Simulation summary

crystal	space group	case	functional	remark	result
CsKLiAlH6	F-43m, no. 216	-	HSE06	-	mean electron mass 0.44 m_e
α-SrGeP2O8	-	neutral P self-interstitial, vs. pure elements, 48 atoms/cell	r2SCAN	-	defect formation energy 4.22 eV
Ni-Sn compound Ni7Sn	P-6m2, no. 187	neutral Ni vacancy (site 3 of 3), 24-atom simulation cell, Ni-rich chemical potentials	HSE06	doubtful: it includes the strain energy of another functional's geometry	defect formation energy 0.65 eV
V-Pd-Au compound VPd5Au2	I4/mmm, no. 139	-	HSE06	-	density of states within about 0.2 eV of the Fermi level 0.363 states/eV per atom
Mg2YCu2Ge2 (magnesium yttrium copper germanide)	R-3m, no. 166	As-on-Ge substitution, 1 out of 14	PBEsol	-	density of states within about 0.4 eV of the Fermi level 0.223 states/eV per atom
Sc-Ga-Al compound ScGaAl	P-6m2, no. 187	W-on-Sc substitution, 1 out of 12	LDA	doubtful: it includes the strain energy of another functional's geometry	substitution energy 3.00 eV
M-type gadolinium tantalate	C2/c, no. 15	Cl-on-O substitution (4-fold site), 1 out of 16	HISS	-	calculated widest gap near the Fermi level 3.968 eV; calculated gap between filled and empty levels 2.384 eV; net spin moment of the cell 27 μB; largest spin moment on one atom 6.934 μB
Y4InSe3 (yttrium indium selenide)	I4/mmm, no. 139	(100) slab, 5.8 Å thick layer	r2SCAN	-	mean distance to the nearest neighbour 2.907 Å; distance between the film's outermost nuclei 3.874 Å; shortest distance between two atoms 2.864 Å
Rb4AuICl2	P2/m	neutral Au vacancy, 32-atom cell	LDA	doubtful: the moment doesn't fit the electron count, so bands are partly filled on this k-mesh	calculated widest gap near the Fermi level 2.936 eV; calculated gap between filled and empty levels 0.000 eV
Mn-Fe-Ga compound Mn2FeGa	Fm-3m, no. 225	-	optB86b-vdW	-	density of states within about 0.4 eV of the Fermi level 1.039 states/eV per atom; spin polarisation near the Fermi level 28.13 %; largest spin moment on one atom 2.570 μB
TaAu5	Amm2	-	SG4	-	density of states within about 0.4 eV of the Fermi level 0.507 states/eV per atom
ordered Hf0.25Zr0.5Ti0.25N	P3m1, no. 156	(11-20) slab, 4.6 Å thick layer	MS1	doubtful: it includes the strain energy of another functional's geometry	surface energy 2.45 J/m2
Co-Ni-Sn compound CoNiSn4	R-3m, no. 166	-	PBEsol	-	density of states within about 0.2 eV of the Fermi level 0.402 states/eV per atom; shear modulus (Hill average) 44.81 GPa; Young's modulus (Hill average) 117.2 GPa; elastic constant C11 158.2 GPa; elastic constant C12 71.70 GPa; elastic constant C13 75.06 GPa
BaAgSbSe3	P21/m, no. 11	-	HSE06	-	calculated smallest direct gap 1.504 eV
Ga5AlP5As	P3m1, no. 156	N-on-P substitution (site 1 of 5), 1 out of 15	HSE06	-	calculated widest gap near the Fermi level 1.078 eV; calculated gap between filled and empty levels 1.078 eV
ordered TlCl0.6Br0.4	C2/m, no. 12	(010) slab, 4.4 Å thick layer	PBEsol	-	calculated smallest direct gap 3.394 eV